Mn2Fe2PtNi5 [P4mm], +1% uniaxial strain along [001]
functional: PET-OMat-S (machine-learned potential)
cell volume per atom: 12 Å3/atom

AuNiSe2 [Amm2], at 1.5 GPa
functional: DFT-PBE
cell volume per atom: 21 Å3/atom